- amorphous As12Te50Se38: r2SCAN+rVV10 (remark: a learned potential made the glass; this method failed its lab check; its conductivities tend to be low) Allen–Feldman thermal conductivity κAF at T = 600 K 0.137 W/mK